Calculated properties

crystal & symmetry & system & functional & remark & result & observed \\
\hline
CaFeSb2O6 & R3 & on the lattice of CaFeBi2O6 & PBEsol+SOC & - & max. atomic spin moment ms 3.598 μB; maximum absolute site-resolved orbital moment m_orb 0.020 μB & - \\
Cd5MgS3Te3 & P3m1 & fixed MgZn5S3Te3 cell & HSE & - & calculated Eg 1.1 eV & - \\
wurtzite magnesium telluride & - & strained +3.6% in shear between [1-100] and [11-20] & TASK & - & mh* (harmonic average over directions) 0.615 m₀ & - \\
cubic strontium hafnate & - & input space group Pmmm, No. 47 & GGA-PBEsol & - & density 7.591 g/cm³; average nearest-neighbor distance 2.218 angstrom; a-axis length 4.096 angstrom; minimum nearest-neighbour distance for Hf 2.048 angstrom & a = 4.08 Å (E2_1 (perovskite type)); SrHfO3 (orthorhombic perovskite, Pnma): density = 7.6 g/cm³ \\
C4SiTa2W & P3m1 & - & PET-OMAD-S (machine-learned potential) & without LO-TO splitting & maximum zone-center phonon frequency (no LO-TO splitting) 734 cm-1 & - \\
gamma-NOTa & - & strained +0.75% in shear between [100] and [010] & r²SCAN & doubtful & mh* (harmonic average over directions) 1.141 m₀ & - \\
beta-SnS & Cmcm & -1% biaxial strain in the (010) plane & LMBJ & - & mh* (harmonic average over directions) 0.157 m₀ & unstrained SnS (orthorhombic, Pnma): hole mass = 0.95 m_e (density-of-states) \\
MgInSnSb & P4mm & +1.5% uniaxial strain along [001], other dimensions held & r2SCAN-L & - & strain energy per atom -1.051 meV atom⁻¹; uniaxial stress (tension positive) 0.611 GPa & - \\